First-principles data

Crystal	Symmetry	System	Theory	Result
CoFe2Se4	C2/m	-	PBEsol+SOC	magnetic moment 0.35 μB per atom
CaFeNiSi2	C2	-	r2SCAN+rVV10	density of states within about 0.4 eV of the Fermi level 0.538 states/eV per atom; energy relative to the I-4m2 order 6.228 meV/atom
SnSi2	Pmna	-	r2SCAN meta-GGA	volume 24.1 Å³ per atom
SrRuTeO6	P312	-1.5% biaxial strain in the (0001) plane	HISS	largest spin moment on one atom 1.386 μB
Ga6AsP5	C222	-	DFT (PBEsol)	hole mass (harmonic mean over directions) 0.188 m_e
C2H6N10O2	P-1	-	DFT-LDA	calculated band gap 3.39 eV
La4O3	I4/mmm	+1% biaxial strain parallel to (001)	r2SCAN meta-GGA	density of states within about 0.2 eV of the Fermi level 0.699 states/eV per atom; energy relative to the unstrained cell 2.304 meV/atom; mean in-plane stress, positive in tension 1.724 GPa
IrCu4	Immm	-	SevenNet-l3i5 (machine-learned potential)	formation energy 0.10 eV per atom